{"compound": "hydroxyl-covered β-Ga2O3(010) slab with 5.8 terminal and 5.8 bridging OH per nm² of surface", "system": "Ga atom (in C2H6GaO; bonded to O and C, and to 2 O of the surface) of the adsorbed product of the step O-GaEt2* + H2O → O-GaEt(OH)* + C2H6 (earlier: GaEt3 binds at O-H and loses Et as C2H6), at a coverage of 0.73/nm²", "method": "r2SCAN ΔSCF on r2SCAN+rVV10 geometries", "remark": "its lab check passed, but had no case like this; its calibration, in a metal, may not carry over; the product may have lower forms", "Ga 2p3/2 core-level binding energy (CLBE, from the surface's pre-adsorption vacuum level, aligned to one measured peak) [eV]": 1122.85}
{"compound": "clean GaN(10-10) surface", "system": "surface Ga atom (bonded to 3 N, and to N of the adsorbate; level with the adsorbate-free surface's top heavy atom; Ga-N 1.86 to 1.96 Å, Ga-adsorbate N 2.01 Å) beside intact adsorbed Sn(NMe2)4, at a coverage of 1.01/nm²", "method": "PBEsol ΔSCF on r2SCAN+rVV10 geometries", "remark": "its lab check passed, but had no case like this; its calibration, in a metal, may not carry over", "Ga 2p3/2 core-level binding energy (CLBE, from the surface's pre-adsorption vacuum level, aligned to one measured peak) [eV]": 1121.45}
{"compound": "clean In0.5Ga0.5As(110) surface", "system": "surface Ga atom (bonded to 3 As, and to N of the adsorbate; 0.5 Å below the adsorbate-free surface's top heavy atom) beside intact adsorbed pyridine, at a coverage of 0.69/nm²", "method": "PBEsol ΔSCF on r2SCAN+rVV10 geometries", "remark": "its lab check passed, but had no case like this; the alloy is an ordered stand-in; its calibration, in a metal, may not carry over", "Ga 2p3/2 core-level binding energy (CLBE, from the surface's pre-adsorption vacuum level, aligned to one measured peak) [eV]": 1121.66}